HSE06 hybrid DFT run on m-ZrO₂, F–Nb complex (Fᵢ–Nb_{Zr}), charge +1, spin 1/2, about C1 symmetry, nucleus: Zr with 7 O at 2.05 to 2.28 Å, 3.03 Å from the atom with the most spin (remark: a lower, rearranged state exists; the isotropic part is numerically unsure by about 3 MHz; the isotropic part lacks core polarization) finished: zirconium-91 principal hyperfine coupling (smallest in magnitude) = 4.22 MHz, ⁹¹Zr hyperfine interaction tensor eigenvalue of second-largest magnitude = 4.46 MHz, largest-magnitude principal value of the ⁹¹Zr hyperfine tensor = 4.91 MHz
r2SCAN meta-GGA run on GaAlAs2 (P-4m2) with O on 3.12% of the As sites (6.8×10²⁰ cm⁻³), ordered alloy, periodic array of neutral dopants, at the undoped r2SCAN lattice, site symmetry m, no spin-orbit coupling (remark: not checked against measurements; another form is close in energy, and other methods may prefer it) finished: net magnetisation per impurity atom = 0.97 μ_B, μ(O) = 0.05 μ_B, magnetic moment on the ligands of O = 0.25 μ_B
PBEsol ΔSCF on r2SCAN geometries run on 4H-SiC (space group P63mc), Ga on Si's site next to O on C's site, 4H polytype, charge +1, on the Si site with 4 C at 1.89 to 1.90 Å and the C site with 4 Si at 1.88 to 1.90 Å, atom: C with 3 Si at 1.85 to 1.88 Å and 1 Ga at 1.94 Å, 1.9 Å from the defect (remark: such values missed their lab check) finished: carbon 1s core-electron binding energy minus its value at the same site in the defect-free lattice = 0.07 eV, C 1s core-level binding energy shift relative to the average over C sites in the perfect crystal = 0.10 eV
rev-vdW-DF2//r2SCAN+rVV10 run on clean Si(001)-2×1, reaction SiH3Cl(g) → SiH3* + Cl* (dissociative adsorption; the two halves go to facing atoms of two dimer rows) at whichever two nearby dimer atoms give the lowest path (bare Si and bare Si), 2.36 nm² cell (remark: not checked against measurements) finished: adsorption energy before reaction (negative if bound) = -0.53 eV
r2SCAN with a full core hole run on amorphous mixed oxide of indium, gallium and zinc in the atomic proportions 10:1:1, O atom (neighbours In at 2.05 Å (which has 5 O), In at 2.11 Å (5 O), In at 2.12 Å (6 O)), quenched structure 7, no defects, broadening of 1 eV, energy axis shifted so the ZnO peak matches experiment (remark: such values missed their lab check; a learned potential made the glass) finished: O K-edge XANES onset energy at σ = 0.25 Mb = 530.75 eV, O K-edge XAS centroid (528–548 eV) = 538.23 eV, energy position of peak 1 of 3 in the O K-edge X-ray absorption near-edge structure = 533.8 eV, energy position of oxygen K-edge XANES peak 2 of 3 = 539.1 eV, O K-edge absorption peak energy (3rd of 3 peaks) = 543.5 eV
LAK on r2SCAN geometries run on amorphous oxide of In and Zn in the atomic ratio 1:3, Zn atom (bonded to 4 O; 3.56 Å from the defect) at two interstitial H from a split H2 (charge 0; as one H on metal and a hydroxyl; the metals nearest to either H are Zn at 1.6 Å, Zn at 2.3 Å, Zn at 2.4 Å, Zn at 2.4 Å and Zn at 2.6 Å) (remark: such values missed their lab check; a learned potential made the glass) finished: ⁶⁷Zn quadrupolar coupling constant C_Q = -14.8 MHz
PBEsol ΔSCF on r2SCAN+rVV10 geometries run on bare, unpassivated NiSi(010) (space group No. 62, Pnma setting, b shortest), C atom (bonded to 3 H and N) of intact adsorbed MeNH2, 0.89 nm⁻² coverage (remark: not checked against measurements; the thin slab distorts; the surface is metastable, as it has a lower form) finished: core-level C 1s binding-energy shift (relative to C bonded to 3 H and N in gaseous MeNH2, after adding the adsorbate-free surface's work function) = -0.26 eV
r2SCAN with half a core hole run on amorphous mixed oxide of indium, gallium and zinc in the atomic proportions 2:3:1, O atom (neighbours Ga at 2.02 Å (which has 5 O), In at 2.11 Å (4 O), In at 2.14 Å (5 O); 2.54 Å from the defect) at an O vacancy (charge 0; the missing O was bonded to 2 In and 2 Ga; nearest metals Ga at 1.6 Å, In at 2.0 Å, In at 2.2 Å, Ga at 2.2 Å and Zn at 3.5 Å), broadening width 1 eV, energies corrected to reproduce the experimental peak in ZnO (remark: such values missed their lab check; a learned potential made the glass) finished: O K-edge XANES onset energy at σ = 0.25 Mb = 530.66 eV, O K-edge XAS centroid (528–548 eV) = 538.28 eV, energy position of peak 1 of 3 in the O K-edge X-ray absorption near-edge structure = 533.9 eV, energy position of oxygen K-edge XANES peak 2 of 3 = 539.4 eV, O K-edge absorption peak energy (3rd of 3 peaks) = 545.3 eV
r2SCAN meta-GGA run on zinc-blende GaAs (space group F-43m), Na on Ga's site, net spin 0 μB at charge 0 and 1 μB at charge -1 (remark: the spin is unsure; may be a broken-symmetry spin state; depends on the cell's size; from an extrapolated curve; such barriers missed their lab check, and real ones can be far lower) finished: hole capture barrier E_b (classical, CCD, initial charge state q = -1) = 0.02 eV, activation barrier for capture of a hole at charge -1, Marcus model = 0.01 eV
HSE06 hybrid DFT run on GaN, Ca–Al complex (Ca_{Ga}–Al_{Ga}), charge +1, spin 1, about C1 symmetry, nucleus: Ga with 4 N at 1.91 to 1.98 Å, 4.07 Å from the atom with the most spin finished: e²qQ/h for ⁶⁹Ga = 24.9 MHz, asymmetry of the EFG tensor = 0.52, atomic spin population (Voronoi partitioning) = -0.005 electrons, integrated s spin density inside the atomic PAW sphere = -0.005 electrons, site-projected net spin of p character (PAW sphere) = -0.010 electrons, d-orbital spin population in the atom's PAW sphere = 0.009 electrons
rev-vdW-DF2//r2SCAN+rVV10 run on bare A face of InP(111) reconstructed with 2×2 periodicity, reaction Sb(CH3)3(g) → Sb(CH3)2* + CH3* (dissociative adsorption; Sb(CH3)2 goes to the P atom and CH3 to the In atom) at two bonded surface atoms (bare In and bare P), cell cross-section 1.80 nm² parallel to the surface (remark: not checked against measurements) finished: adsorption energy before reaction (negative if bound) = -0.61 eV, reaction energy from separated reactants to product = 0.03 eV, product energy referenced to the separated reactants, at the energetically preferred site found = -0.56 eV
HSE06 ΔSCF on r2SCAN+rVV10 geometries run on La₂O₃(0001) (hexagonal, hydroxylated, 10.0 OH/nm²), O atom (in CHO2; bonded to C; accepting an H bond from O) of reacted HCOOH (split into CHO2 (on La) and H (on O)), 0.83 nm⁻² coverage (remark: its lab check passed, but had no case like this; one of several forms of this termination; the surface is metastable, as it has a lower form; the substrate's O line converged slowly; other products may be lower; a little less sure, as it converged slowly) finished: O 1s binding energy shift relative to the substrate peak = 3.07 eV
r2SCAN meta-GGA run on amorphous mixed oxide of indium, gallium and zinc in the atomic proportions 2:1:2, O atom (bonded to 1 In, 1 Ga and 1 Zn; 3.23 Å from the defect) at an O vacancy (charge +2; the missing O was bonded to 2 In and 1 Ga; nearest metals Ga at 2.0 Å, In at 2.2 Å, In at 2.5 Å, Ga at 3.3 Å and Zn at 3.6 Å) (remark: such values missed their lab check; a learned potential made the glass; includes a lasting rearrangement of the glass) finished: ¹⁷O C_Q = 4.68 MHz, asymmetry η_Q of the quadrupole coupling tensor = 0.86
harmonic transition-state theory on rev-vdW-DF2 run on dissociation of adsorbed Al(CH₃CH(CH₂)CH₃)3 into Al(CH₃CH(CH₂)CH₃)2* plus CH₃CH(CH₂)CH₃* on mixed Al/Ni-terminated NiAl(110) preloaded with 7.3 CO per square nanometre, 1.64 nm² of surface per periodic cell (remark: this method missed its lab check on clean surfaces' barriers; the barrier may be far too high, as the top wasn't joined to the reactant; any barrier to entering the layer is left out; no saddle, as the path falls straight to the products; may be too fast, as any rise to the separated fragments isn't counted) finished: log10 of the reactive sticking probability at 300 °C, assuming no blocking by the layer = -9.0
r2SCAN+rVV10 run on Ga-doped monoclinic ZrO₂ (P21/c) with Ga on 12.5% of cation sites and charge-compensating vacancies on 3.12% of O sites, epitaxially strained to the (111) plane of the polar phase at 0% biaxial strain, in its own lowest-energy orientation, single Zr₂₈Ga₄O₆₂ SQS (remark: the monoclinic phase is strongly distorted) finished: crystal volume per cation-sublattice site = 35.28 Å^3, (σ_xx + σ_yy)/2 with z along the plane normal, tensile positive = 2.7 GPa
r2SCAN meta-GGA run on Ta2AlC (space group P63/mmc), Be migration by the vacancy mechanism, on Al's site, paired with a vacancy of Al (remark: this method missed its lab check; diffusion in real samples may be far faster) finished: activation energy for diffusion including the vacancy formation energy relative to bulk aluminum = 3.70 eV
PBE0-D3(BJ)//ωB97X-D3(BJ) run on WH₄F₂···SiH₃F product complex formed by gas-phase ligand exchange between WH₃F₃ and SiH₄, calculated as a singlet (remark: not checked against measurements) finished: H − H(separated reactants) at 298 K = 1.9 kJ/mol
RPBE on r2SCAN geometries run on ZrC (space group Fm-3m), dissolved Mn, rich limits set by the pure elements or spontaneous vacancies, ignoring other compounds (remark: not checked against measurements) finished: equilibrium interstitial diffusion activation energy Q in the Zr-rich limit, measured from its lowest-energy site = 3.96 eV, equilibrium interstitial diffusion activation energy Q in the C-rich limit, measured from its lowest-energy site = 4.83 eV
LAK on r2SCAN geometries run on amorphous oxide of In and Ga in the atomic ratio 1:2, O atom (bonded to 3 Ga at 1.88 to 1.91 Å), pristine structure from quench run 4 (remark: such values missed their lab check; a learned potential made the glass) finished: ¹⁷O C_Q = 5.83 MHz
RPBE//r2SCAN+rVV10 run on GaF₃ (011̄2) with one GaF₃ unit added, reaction Ga(NH3)* + NH3(g) → Ga(NH3)2* at the added Ga atom (originally bonded to 6 F), simulation cell with a 2.01 nm² cross-section parallel to the surface (remark: not checked against measurements; a state may be metastable) finished: reaction energy of the ligand uptake step = -0.99 eV
B3LYP-D4/C-PCM run on ScF₂(H₂O)-NHSc(OH)₂(H₂O) cluster model of ScN at the intermediate of its aqueous Sc-N bond cleavage by HF with H₃O⁺, 3 further explicit waters, etchant at 1 mol/L, its parts already together, a path on which the metal first binds the new group; at this point: with the bond whole and a new group other than water on the metal finished: Sc–N distance to the leaving group = 2.221 Å
rev-vdW-DF2 with HSE06 band edges run on monoclinic As2Se3 (space group P21/c), Bi on Se's site, on the 4e site with 2 As neighbours at a mean 2.45 Å, with the pure elements as reservoirs (remark: not converged with the cell's size; not checked against measurements) finished: ΔH_f (E_F = E_VBM + E_g/2) = 0.96 eV, favored charge state for the Fermi level at the gap center = 0.00 e
HSE06 on r2SCAN geometries run on amorphous In-Ga oxide (In:Ga = 1:1), O atom (bonded to 1 In and 2 Ga; 2.91 Å from the defect) at an O vacancy holding two H (charge +2; as one H on metal and a hydroxyl; the missing O was bonded to 3 Ga; nearest metals Ga at 1.9 Å, Ga at 2.0 Å, Ga at 2.4 Å, In at 3.3 Å and Ga at 3.3 Å) (remark: such values missed their lab check; a learned potential made the glass) finished: ¹⁷O C_Q = 6.11 MHz
DFT-LDA run on 3-layer stack of α-In2Se3-type Ga2Se3 (fourfold side down) in AbBcA BcCaB CaAbC stacking, site letters run upward through the stack, cations lowercase and anions uppercase (remark: not checked against measurements) finished: a (fixed at the monolayer value) = 3.736 Å